Computed values

Calculations on Cs3AgCl4 (Pm-3m) with PBEsol yield an elastic Debye temperature of 141.0 K. Calculations on ClF₄Ge₄N (Cm, no. 8) with rVV10 yield a lattice constant a of 10.16 Å, a lattice constant b of 8.058 Å, a lattice constant c of 4.934 Å, a density of 3.422 g/cm³, a mean distance to the nearest neighbour of 1.997 Å and a β of the conventional cell of 91.43 °. In experiments on bulk CdSe (sphalerite, F-43m), the band gap is 1.7 eV (300 K, direct). Calculations on the (110) facet of sphalerite-type cadmium(II) selenide (8.8 Å thin film) with HSE06@PBE yield a computed smallest direct gap of 2.107 eV. With r2SCAN, we obtain for a (100) film of ThSb2 (about 9 Å thick) a work function of 4.9 eV. With r2SCAN, we obtain for GeTiW (P-62m, no. 189) a density of states within about 0.2 eV of the Fermi level of 0.776 states/eV per atom. With SevenNet-l3i5 (machine-learned potential), we obtain for Ga-site Sn in a sheet of ClGaTe (1 in every 12 substituted) a substitution energy of 0.6 eV. With HSE06@PBE, we obtain for Ge₃STe₂ (Cm, no. 8) a computed band gap of 0.7 eV. Calculations on HfO₈TiVW (Pm, no. 6) with PBEsol yield a volume of 18 Å³/atom. With vdW-DF-cx, we obtain for PdNb2S6 (C2/m) an energy of formation of -1.0 eV/atom. With CHGNet 0.3.0+D3(BJ) (machine-learned potential), we obtain for hafnium zirconate (I4₁/a, no. 88) a volume of 11 Å³/atom. With PBE+D3(BJ), we obtain for GeO₄Sn (Cmmm, no. 65) a computed smallest direct gap of 0.739 eV. With rSCAN, we obtain for the (010) facet of AsGa₂P (Cm, no. 8) (5.9 Å thin film) (remark: doubtful: it includes the strain energy of another functional's geometry) a surface energy of 0.8 J/m2. Calculations on S substituting for Se (site 2 of 4) in NbW3Se8 (P-6m2) (1 in 24) with rVV10 yield a density of states within about 0.4 eV of the Fermi level of 0.257 states/eV per atom. Calculations on the (100) facet of GeO₄Si (Cmmm, no. 65) (6.1 Å thin film) with r2SCAN yield a surface energy of 1.1 J/m2. With PBE+D3(BJ), we obtain for a 2D sheet of S₃Se₃Sn₂V (Cm, no. 8) (1 monolayer) a density of states within about 0.2 eV of the Fermi level of 0.314 states/eV per atom, a spin polarisation near the Fermi level of 33.29 % and a largest spin moment on one atom of 0.767 μB. With vdW-DF-cx, we obtain for the (10-10) surface of CoAu3Cu2Sn6 (P-3m1) (7.2 Å film) a density of states within about 0.2 eV of the Fermi level of 0.586 states/eV per atom.